Formula & Symmetry & System & Method & Remark & Result \\
\hline
ordered W$_{0.25}$Mo$_{0.75}$S$_{2}$ & Imm2, #44 & -1% biaxial strain in the (010) plane & GFN1-xTB (tight binding) & - & hole mass (harmonic mean over directions) 1.231 m_e \\
Ge$_{4}$SSe$_{2}$Te & Cm, #8 & - & DFT (r2SCAN) & - & hole mass (harmonic mean over directions) 0.966 m_e \\
Li$_{2}$CdGeO$_{4}$ & C2/m, #12 & - & PBEsol+D3(BJ) & - & hole mass (harmonic mean over directions) 1.443 m_e \\
MoTe$_{2}$ & - & nanosheet, +0.5% biaxial strain in its plane & MS2 & - & hole mass (harmonic mean over directions) 0.664 m_e; energy relative to the unstrained cell 0.586 meV/atom; mean in-plane stress, positive in tension 0.547 N/m \\
LaYO$_{3}$ & P3m1, #156 & at 10 GPa & DFT (PBE) & doubtful & hole mass (harmonic mean over directions) 2.322 m_e \\
Mg$_{2}$HfGeO$_{6}$ & R3, #146 & - & DFT (PBE) & doubtful & hole mass (harmonic mean over directions) 1.699 m_e \\
GeZnSSe & P$\bar{6}$m2, #187 & - & rev-vdW-DF2 & - & hole mass (harmonic mean over directions) 0.677 m_e \\
LiHNb$_{2}$O$_{6}$ & R3, #146 & at 6 GPa & TPSS & - & hole mass (harmonic mean over directions) 1.633 m_e \\
ScAlO$_{3}$ & R3, #146 & -1.5% biaxial strain in the (0001) plane & DFT-LDA & doubtful & hole mass (harmonic mean over directions) 3.283 m_e \\
SiO$_{2}$ & C2/c, #15 & - & DFT (PBE) & doubtful & hole mass (harmonic mean over directions) 2.604 m_e \\
chalcopyrite MgSiN2 & I-42d & -0.5% uniaxial strain along [001] & DFT (PBE) & - & hole mass (harmonic mean over directions) 1.446 m_e \\
CaVAsO$_{6}$ & Cm, #8 & -1% biaxial strain in the (001) plane & DFT (r2SCAN) & doubtful & hole mass (harmonic mean over directions) 6.076 m_e \\
defect chalcopyrite ZnIn$_{2}$Te$_{4}$ & - & - & PBE+D3(BJ) & - & hole mass (harmonic mean over directions) 0.185 m_e \\
MgGeN2 & P21/c & - & RPBE & - & hole mass (harmonic mean over directions) 0.899 m_e \\
Cu2GaAlS4 & I-4 & +0.75% biaxial strain in the (001) plane & DFT (PBE) & - & hole mass (harmonic mean over directions) 0.528 m_e; energy relative to the unstrained cell 0.550 meV/atom; mean in-plane stress, positive in tension 0.676 GPa \\
BaSrTi$_{2}$O$_{6}$ & I4mm, #107 & +1.5% uniaxial strain along [100] & DFT (PBEsol) & doubtful & hole mass (harmonic mean over directions) 1.161 m_e \\
SnZnSe2 & R3m & - & optB86b-vdW & - & hole mass (harmonic mean over directions) 0.380 m_e \\
ScBAlN$_{3}$ & P3m1, #156 & - & DFT (PBEsol) & doubtful: the gap is so narrow that the bands may be inverted & hole mass (harmonic mean over directions) 0.471 m_e \\
InAl$_{3}$P$_{2}$As$_{2}$ & Pmm2, #25 & -1.5% biaxial strain in the (010) plane & DFT (PBE) & - & hole mass (harmonic mean over directions) 0.266 m_e \\
GeSi2N4 & Pm & +0.8% biaxial strain in the (001) plane & GFN1-xTB (tight binding) & - & hole mass (harmonic mean over directions) 1.946 m_e; energy relative to the unstrained cell 1.234 meV/atom; mean in-plane stress, positive in tension 2.158 GPa \\
Y$_{3}$GeN$_{3}$O$_{2}$ & Fmm2, #42 & on the lattice of La3GeN3O2 & DFT (PBEsol) & doubtful: a control may not isolate what it is meant to, or may not be quite as described & hole mass (harmonic mean over directions) 1.602 m_e \\
2H-SnS2 & P-3m1 & -0.8% biaxial strain in the (0001) plane & GLLB-SC & - & hole mass (harmonic mean over directions) 1.018 m_e \\
La$_{2}$YAl$_{3}$O$_{9}$ & Cmmm, #65 & +2.4% biaxial strain in the (001) plane & DFT (PBE) & doubtful & hole mass (harmonic mean over directions) 0.871 m_e \\
rhombohedral In₄TeSeS₂ & R3m & +2.25% shear, axes [11̄00] and [0001] & PBE+D3(BJ) & doubtful: the gap is so narrow that the bands may be inverted & hole mass (harmonic mean over directions) 0.550 m_e \\